Q: What does ωB97M-V/SMD//B3LYP-D4 give for the aqueous reaction in which F⁻ breaks the Ge-Ge bond of the Ge model cluster Ge(GeH3)(OH)2-GeH3 (2 further explicit waters, etchant at 1 mol/L, associative path) (remark: this method missed its lab check)?
A: The ΔGPC relative to isolated reactants (T = 25 °C) is 2.9 kJ/mol.

Q: What does ωB97M-V/C-PCM//B3LYP-D4 give for the wet-etch step in which HCl in water breaks the In-As bond of the InAs cluster model InCl2(H2O)-AsH2 (3 further explicit waters, etchant at 1 mol/L, its parts already together, a path on which the metal first binds the new group) (remark: this method missed its lab check; includes the metal's uptake of water; the metal may hold too few waters)?
A: The ΔGPC relative to isolated reactants (T = 25 °C) is -26.9 kJ/mol.

Task: estimate the ωB97M-V/C-PCM//B3LYP-D4 result for the aqueous cleavage of the Si-O bond of Si(OH)3-OSO2OH (a cluster model of SiO2 in sulfuric acid) by H3PO4 with H3O⁺ (3 further explicit waters, etchant at 1 mol/L, its parts already together, associative path) (remark: this method missed its lab check).
Answer: ΔGPC relative to isolated reactants (T = 25 °C) 14.7 kJ/mol

Q: What does ωB97M-V/C-PCM//B3LYP-D4 give for acid hydrolysis of the Ga–As bond in the GaAs cluster model Ga(OH)2(H2O)-AsH2 by aqueous H3O⁺ (4 further explicit waters, etchant at 1 mol/L, hydrolysis) (remark: this method missed its lab check; includes the metal's uptake of water; the metal may hold too few waters)?
A: The ΔGPC relative to isolated reactants (T = 25 °C) is 2.0 kJ/mol.

Task: estimate the r2SCAN-D4/SMD//B3LYP-D4 result for the aqueous cleavage of the Hf-O bond of Hf(OSiH3)2(OH)-OSiH3 (a cluster model of a silicate of Hf) by F⁻ (3 further explicit waters, etchant at 1 mol/L, a path on which the metal first binds the new group) (remark: this method missed its lab check; includes the metal's uptake of water; the metal may hold too few waters; forms with a further bridge, which can be much lower, were left out).
Answer: ΔGPC relative to isolated reactants (T = 25 °C) -52.3 kJ/mol

Q: What does PBE0-D3(BJ)/SMD//B3LYP-D4 give for aqueous-phase rupture of the Si–O linkage by H3PO4 in zirconium silicate modeled as the cluster Si(OH)3-OZr(OH)3 (3 further explicit waters, etchant at 1 mol/L, associative path) (remark: this method missed its lab check; includes the metal's uptake of water; the metal may hold too few waters; forms with a further bridge, which can be much lower, were left out)?
A: The ΔGPC relative to isolated reactants (T = 25 °C) is -26.7 kJ/mol.

Task: estimate the ωB97M-V/C-PCM//B3LYP-D4 result for the aqueous cleavage of the Mo-O bond of MoO2(OH)-OMoO2OH (a cluster model of MoO3) by H2PO4⁻ (3 further explicit waters, etchant at 1 mol/L, a path on which the metal first binds the new group) (remark: this method missed its lab check; includes the metal's uptake of water; the metal may hold too few waters; forms with a further bridge, which can be much lower, were left out).
Answer: ΔGPC relative to isolated reactants (T = 25 °C) -64.5 kJ/mol

Task: estimate the r2SCAN-D4/SMD//B3LYP-D4 result for the aqueous cleavage of the Si-N bond of Si(NH2)2(OH)-NHSiH3 (a cluster model of silicon nitride) by HF2⁻ (4 further explicit waters, etchant at 1 mol/L, associative path) (remark: this method missed its lab check).
Answer: ΔGPC relative to isolated reactants (T = 25 °C) -32.5 kJ/mol

Q: What does ωB97M-V/C-PCM//B3LYP-D4 give for the wet-etch step in which aqueous HF2⁻ breaks the Sn-O bond of the SnO2 cluster model Sn(OH)2F-OSn(OH)3 (3 further explicit waters, etchant at 1 mol/L, a path on which the metal first binds the new group) (remark: this method missed its lab check; includes the metal's uptake of water; the metal may hold too few waters; forms with a further bridge, which can be much lower, were left out)?
A: The ΔGPC relative to isolated reactants (T = 25 °C) is -172.9 kJ/mol.

Q: What does LC-ωPBE-D3(BJ)/SMD//B3LYP-D4 give for the silicon nitride wet-etch step in which H2O cleaves the Si-N bond of the model cluster Si(NH2)2(OH)-NHSiH3 in aqueous solution (1 further explicit water, in pure water, associative path) (remark: this method missed its lab check)?
A: The ΔGPC relative to isolated reactants (T = 25 °C) is -30.5 kJ/mol.

Task: estimate the ωB97M-V/SMD//B3LYP-D4 result for Si-C bond breaking by NH2O⁻ in the water-solvated Si(OH)2F-CH3 cluster model of a low-permittivity organosilicate (3 further explicit waters, etchant at 1 mol/L, associative path) (remark: this method missed its lab check).
Answer: ΔGPC relative to isolated reactants (T = 25 °C) -112.5 kJ/mol

Q: What does ωB97M-V/SMD//B3LYP-D4 give for Si–Si bond cleavage in the silicon cluster model SiH2(OH)-SiH3 by HF2⁻ in the presence of NH4⁺ in aqueous solution (3 further explicit waters, etchant at 1 mol/L, its parts already together, associative path) (remark: this method missed its lab check)?
A: The ΔGPC relative to isolated reactants (T = 25 °C) is -112.4 kJ/mol.